First-principles data

| formula | method | result |
|---|---|---|
| nickel monoaluminide (110) deposited on potassium phosphide (10-10) | r2SCAN+rVV10 | d_min (film–substrate) 3.05 Å; interfacial dipole energy 2.88 eV |
| chromium disilicide (10-10) deposited on silicon(110) | r2SCAN+rVV10 | d_min (film–substrate) 2.32 Å |
| Ti3AlN(111) deposited on MgPdF6(0001) | r2SCAN+rVV10 | d_min (film–substrate) 1.90 Å; interfacial dipole energy -3.88 eV |
| zinc indium selenide (100) deposited on silica(001) (P41212) | r2SCAN+rVV10 | d_min (film–substrate) 2.04 Å |
| IrGe(001) deposited on tungsten trioxide (001) | r2SCAN+rVV10 | d_min (film–substrate) 2.03 Å; interfacial dipole energy -1.81 eV |
| tungsten disilicide (110) deposited on lanthanum oxytelluride (103), lattice match 4 | r2SCAN+rVV10 | d_min (film–substrate) 1.73 Å; interfacial dipole energy 1.38 eV |
| neodymium monosulfide (100) deposited on SmSF(001) | r2SCAN+rVV10 | d_min (film–substrate) 3.01 Å; interfacial dipole energy -1.96 eV |
| Pnma TiSi(001) on C2/c Lu2SiO5(20-1) | r2SCAN+rVV10 | d_min (film–substrate) 1.85 Å; interfacial dipole energy 0.889 eV |